Simulation summary

Task: estimate the DFT-PBE result for NiPdSi (F-43m) (on the lattice of PtPdSi).
Answer: softest optical mode frequency at q = 0 (negative if unstable) 157.1 cm⁻¹

Task: estimate the DFT-PBEsol result for rutile NiF₂ ((001) plane strained biaxially by +3%, remaining dimensions unchanged) (remark: doubtful).
Answer: softest optical mode frequency at q = 0 (negative if unstable) 124.3 cm⁻¹

Q: What does SevenNet-l3i5 (machine-learned potential) give for SnSi4Ge5 (Cm)?
A: The softest optical mode frequency at q = 0 (negative if unstable) is 61.78 cm⁻¹.

Task: estimate the DFT-PBE result for C15 TaV₂ (Fd3̄m, no. 227) ((001) plane strained biaxially by +3.6%, remaining dimensions unchanged).
Answer: softest optical mode frequency at q = 0 (negative if unstable) 105.6 cm⁻¹

Task: estimate the MACE-MPA-0 (machine-learned potential) result for KSbCrO3 (Imm2) (remark: doubtful: it relaxed to a cell whose proportions differ from the given one's by over 8%).
Answer: softest optical mode frequency at q = 0 (negative if unstable) -237.0 cm⁻¹

Task: estimate the rVV10 result for ZrTe₂ (P3̄m1, no. 164) (keeping the IrTe₂ lattice).
Answer: softest optical mode frequency at q = 0 (negative if unstable) 130.1 cm⁻¹

Q: What does optB88-vdW give for hcp Ir (P6₃/mmc, no. 194)?
A: The softest optical mode frequency at q = 0 (negative if unstable) is 117.3 cm⁻¹.

Task: estimate the DFT-PBEsol result for In2Ga3As5 (R3m).
Answer: softest optical mode frequency at q = 0 (negative if unstable) 33.73 cm⁻¹

Task: estimate the DFT (LDA) result for Ag₂H (P3̄m1, no. 164).
Answer: softest optical mode frequency at q = 0 (negative if unstable) 71.79 cm⁻¹

Task: estimate the DFT-PBE result for greenockite (CdS) ((0001) in-plane biaxial strain of +3%).
Answer: softest optical mode frequency at q = 0 (negative if unstable) 46.20 cm⁻¹

Q: What does DFT-r2SCAN give for Cd2SSe (P3m1)?
A: The softest optical mode frequency at q = 0 (negative if unstable) is 28.65 cm⁻¹.

Q: What does SevenNet-l3i5+D3(BJ) (machine-learned potential) give for wurtzite CdTe (P63mc) (-0.8% biaxial strain in the (0001) plane)?
A: The softest optical mode frequency at q = 0 (negative if unstable) is 21.78 cm⁻¹.

Q: What does DFT-PBEsol give for zinc-blende GaAs (F-43m) (+2% biaxial strain in the (110) plane, other dimensions held)?
A: The softest optical mode frequency at q = 0 (negative if unstable) is 246.7 cm⁻¹.

Q: What does PET-OMAD-S (machine-learned potential) give for InGaSe3 (P63/mmc)?
A: The softest optical mode frequency at q = 0 (negative if unstable) is -125.3 cm⁻¹.

Q: What does DFT-PBEsol give for ScGaN₂ (P3m1, no. 156) (keeping the InGaN₂ lattice)?
A: The softest optical mode frequency at q = 0 (negative if unstable) is 138.8 cm⁻¹.

Q: What does DFT-r2SCAN give for ScGa₂Al₃N₆ (P3m1, no. 156)?
A: The softest optical mode frequency at q = 0 (negative if unstable) is 75.28 cm⁻¹, the average high-frequency dielectric constant is 5.017, the polarization-averaged long-wavelength refractive index is 2.240 and the optical birefringence (extraordinary minus ordinary) is 0.002.

Task: estimate the DFT-PBE result for ScInGaN₃ (P3m1, no. 156) (under uniaxial strain of +1.5% in the [11̄00] direction).
Answer: softest optical mode frequency at q = 0 (negative if unstable) 87.52 cm⁻¹

Q: What does DFT (LDA) give for Ge2Si (Imm2)?
A: The softest optical mode frequency at q = 0 (negative if unstable) is 89.60 cm⁻¹.

Q: What does DFT (LDA) give for CuPt-ordered InGaSb₂ ((0001) in-plane biaxial strain of +1%)?
A: The softest optical mode frequency at q = 0 (negative if unstable) is 35.56 cm⁻¹.

Q: What does PBE+D3(BJ) give for hexagonal La₂O₃?
A: The softest optical mode frequency at q = 0 (negative if unstable) is 109.2 cm⁻¹.

Task: estimate the DFT-PBE result for CsAsF₆ (R3̄, no. 148) (keeping the CsSbF₆ lattice).
Answer: softest optical mode frequency at q = 0 (negative if unstable) 25.27 cm⁻¹

Task: estimate the EAM (force field) result for W₄CoCu (R3̄m, no. 166) (remark: doubtful: it relaxed to a cell whose proportions differ from the given one's by over 8%).
Answer: softest optical mode frequency at q = 0 (negative if unstable) 64.75 cm⁻¹

Q: What does DFT-PBEsol give for MgHgO2 (P3m1)?
A: The softest optical mode frequency at q = 0 (negative if unstable) is 34.84 cm⁻¹.

Q: What does PET-OMAD-S (machine-learned potential) give for Sn₂Si₃Ge₅ (R3m, no. 160)?
A: The softest optical mode frequency at q = 0 (negative if unstable) is 32.95 cm⁻¹.

Q: What does PET-OMat-S+D3(BJ) (machine-learned potential) give for LiBi8InTe14 (P2/m)?
A: The softest optical mode frequency at q = 0 (negative if unstable) is 20.06 cm⁻¹.

Q: What does MACE-MPA-0 (machine-learned potential) give for Mo3FeN4 (P2/m)?
A: The softest optical mode frequency at q = 0 (negative if unstable) is 54.52 cm⁻¹.

Task: estimate the PET-OMat-S (machine-learned potential) result for MgHgSeTe (Pmm2, no. 25).
Answer: softest optical mode frequency at q = 0 (negative if unstable) 28.13 cm⁻¹

Q: What does DFT (LDA) give for CuBiNCl (R3m)?
A: The softest optical mode frequency at q = 0 (negative if unstable) is -84.63 cm⁻¹.

Task: estimate the DFT-r2SCAN result for zinc-blende ZnS (F-43m) (-3.6% biaxial strain in the (001) plane).
Answer: softest optical mode frequency at q = 0 (negative if unstable) 282.1 cm⁻¹

Task: estimate the MACE-MPA-0 (machine-learned potential) result for Pb₂SeTe (P4mm, no. 99) (under uniaxial strain of -0.5% in the [001] direction).
Answer: softest optical mode frequency at q = 0 (negative if unstable) -40.80 cm⁻¹

Task: estimate the PET-OMat-S (machine-learned potential) result for BAlP₂ (P4̄m2, no. 115) (shear strain of +3% between the [110] and [001] directions).
Answer: softest optical mode frequency at q = 0 (negative if unstable) 195.1 cm⁻¹

Q: What does DFT-PBE give for CaAl₂Si₂ (P3̄m1, no. 164) ((0001) in-plane biaxial strain of +2%)?
A: The softest optical mode frequency at q = 0 (negative if unstable) is 107.9 cm⁻¹.